Simulation summary

When a shorted capacitor of tetragonal (P4mm) BaTiO3 (001) between RuO2-ended SrRuO3(001) electrodes (17 cation planes thick, ending in BaO, cubic perovskite SrRuO3 strained to fit the film, abrupt single-domain model, with Ca in place of all the outermost cations at its top interface, polarized away from the top interface, planes counted from the interface that the polarization points away from) is calculated with r2SCAN+rVV10 (remark: not checked against measurements), the g(E_F) for cation layer 13 is 2e-05 per eV per cation, the g(E_F) for cation layer 14 is 0.0031 per eV per cation, the g(E_F) for cation layer 15 is 0.00086 per eV per cation, the g(E_F) for cation layer 16 is 0.048 per eV per cation and the g(E_F) for cation layer 17 is 0.025 per eV per cation.